tetragonal ordered Ba0.5Ca0.5F2 (#141), cell parameters taken from SrCaF4; DFT (r2SCAN) (remark: without LO-TO splitting); highest zone-center phonon: 426 cm⁻¹
VOCl2Br (C2/m), on the lattice of TaOCl2Br; HSE06+D3(BJ) (remark: without LO-TO splitting); highest zone-center phonon: 472 cm⁻¹